Computed values

At the DFT-r2SCAN level, HoCuSnCl6 (P3) shows an ε∞ of 3.75, a min ω_opt(Γ) of 44 cm-1, a wavenumber of the highest vibrational mode at the Brillouin zone center with TO–LO splitting of 289 cm-1 and a mean infrared-active phonon frequency of 94 cm-1.
At the DFT-r2SCAN level, CdTaVO6 (Cm) shows an ε∞ of 4.88.
At the DFT-r2SCAN level, LiMgBO3 (P63/m) shows an ε∞ of 2.66, a frequency of the lowest-lying optical mode of 188 cm-1, a wavenumber of the highest vibrational mode at the Brillouin zone center with TO–LO splitting of 1403 cm-1 and a Pekar factor 1/ε∞ − 1/ε_0 of 0.244.
Experimentally, V2O5 (Pmmn) has an electronic permittivity of 4. According to DFT-r2SCAN, zeta-V2O5 (C2/m) has an ε∞ of 5.01, a frequency of the lowest-lying optical mode of 80 cm-1, a wavenumber of the highest vibrational mode at the Brillouin zone center with TO–LO splitting of 1132 cm-1, a largest principal refractive index of 2.47 and a largest principal component of the Born dynamical charge on vanadium of 7.08 e.
At the DFT-r2SCAN level, CaMg2Bi2 (P63/mmc) shows an ε∞ of 11.13.
According to DFT-r2SCAN, ZrNBr (P4/nmm) has an ε∞ of 5.94.
At the DFT-r2SCAN level, K2MoO3Se (C2/m) shows an ε∞ of 3.16.
According to DFT-r2SCAN, NaMg2Se2Cl (Cmc21) has an ε∞ of 3.42, a min ω_opt(Γ) of 17 cm-1 and a wavenumber of the highest vibrational mode at the Brillouin zone center with TO–LO splitting of 343 cm-1.
According to DFT-r2SCAN, CsYHgTe3 (Cmcm) has an ε∞ of 6.81.
According to DFT-r2SCAN, Ac2MgZrO6 (P21/m) has an ε∞ of 4.28, a min ω_opt(Γ) of 68 cm-1, a wavenumber of the highest vibrational mode at the Brillouin zone center with TO–LO splitting of 730 cm-1 and a mean infrared-active phonon frequency of 161 cm-1.
At the DFT-HSE06 level, NaIn(CO3)2 (R-3) shows an ε∞ of 2.64, a min ω_opt(Γ) of 147 cm-1 and a wavenumber of the highest vibrational mode at the Brillouin zone center with TO–LO splitting of 1619 cm-1.
According to DFT-r2SCAN, Sr(N3)2 (I4/mcm) has an ε∞ of 2.69, a min ω_opt(Γ) of 39 cm-1 and a wavenumber of the highest vibrational mode at the Brillouin zone center with TO–LO splitting of 2281 cm-1.
According to DFT-r2SCAN, MgNbC2O5 (C2/m) has an ε∞ of 3.84.
According to DFT-r2SCAN, Ca4Ga3Al3O12Te (P-43n) has an ε∞ of 2.97, a min ω_opt(Γ) of 43 cm-1, a wavenumber of the highest vibrational mode at the Brillouin zone center with TO–LO splitting of 888 cm-1 and a mean infrared-active phonon frequency of 92 cm-1.
According to DFT-r2SCAN, TlAcTe2 (P63/mmc) has an ε∞ of 7.56.
At the DFT-r2SCAN level, Ba4Sb2O (I4mm) shows an ε∞ of 7.85, a min ω_opt(Γ) of 51 cm-1, a wavenumber of the highest vibrational mode at the Brillouin zone center with TO–LO splitting of 251 cm-1 and a mean infrared-active phonon frequency of 82 cm-1.
According to DFT-r2SCAN, Rb2CaSn3O8 (R-3m) has an ε∞ of 3.04, a min ω_opt(Γ) of 51 cm-1 and a wavenumber of the highest vibrational mode at the Brillouin zone center with TO–LO splitting of 586 cm-1.
At the DFT-r2SCAN level, Sr3CdZn5O9 (Cc) shows an ε∞ of 3.89, a min ω_opt(Γ) of 32 cm-1, a wavenumber of the highest vibrational mode at the Brillouin zone center with TO–LO splitting of 571 cm-1 and a mean infrared-active phonon frequency of 241 cm-1.
At the DFT-r2SCAN level, CaBeO2 (I-42d) shows an ε∞ of 3.41, a frequency of the lowest-lying optical mode of 164 cm-1, a wavenumber of the highest vibrational mode at the Brillouin zone center with TO–LO splitting of 898 cm-1 and a Pekar factor 1/ε∞ − 1/ε_0 of 0.221.
At the DFT-r2SCAN level, elpasolite Cs2KInF6 (Fm-3m) shows an ε∞ of 2.19, a min ω_opt(Γ) of 31 cm-1 and a wavenumber of the highest vibrational mode at the Brillouin zone center with TO–LO splitting of 502 cm-1.
According to DFT-r2SCAN, Na2NbWO5N (Pc) has an ε∞ of 5.42, a min ω_opt(Γ) of 71 cm-1, a wavenumber of the highest vibrational mode at the Brillouin zone center with TO–LO splitting of 1099 cm-1, a total width of the hyperbolic bands of 598 cm-1 and a lowest polar phonon frequency of 71 cm-1.
According to DFT-r2SCAN, LiCdGaF6 (P312) has an ε∞ of 2.27, a min ω_opt(Γ) of 103 cm-1 and a wavenumber of the highest vibrational mode at the Brillouin zone center with TO–LO splitting of 589 cm-1.
According to DFT-r2SCAN, CsCuSe4 (P212121) has an ε∞ of 7.36.
According to DFT-r2SCAN, Hg3Ta2(SO4)F10 (Fdd2) has an ε∞ of 3.27.